{"compound": "Mg₂Ag₃In₃", "space_group": "#187", "method": "PET-MAD-S 1.6 (machine-learned potential)", "volume [Å³ per atom]": 20.0}
{"compound": "ZnSnAsSb", "space_group": "#160", "system": "+1% uniaxial strain along [1-100]", "method": "r²SCAN+SOC", "remark": "doubtful", "density of states within about 0.2 eV of the Fermi level [states/eV per atom]": 0.025}
{"compound": "Sc₂AlN₃", "space_group": "#71", "system": "+0.5% biaxial strain in the (001) plane", "method": "GGA-PBE", "hole mass (harmonic mean over directions) [m_e]": 0.409}
{"compound": "Ge₂InGaTe₅", "space_group": "#156", "method": "r²SCAN+rVV10", "density of states within about 0.2 eV of the Fermi level [states/eV per atom]": 0.284}
{"compound": "K₃BiNb₂O₉", "space_group": "#99", "system": "+2.4% biaxial strain in the (001) plane", "method": "GGA-PBE", "strain normal to the (001) plane [%]": -0.515}
{"compound": "ZrBrCl", "space_group": "#129", "method": "GGA-PBE", "volume [Å³ per atom]": 23.2}
{"compound": "In₃GaAlSb₅", "space_group": "#8", "system": "+1.5% biaxial strain in the (100) plane", "method": "GGA-PBE", "longest distance from Ga to its first shell of neighbours [Å]": 2.765, "strain normal to the (100) plane [%]": -1.017}
{"compound": "CsSnIBr₂ perovskite", "space_group": "#123", "system": "-2% uniaxial strain along [110]", "method": "GGA-PBEsol", "volume [Å³ per atom]": 41.0}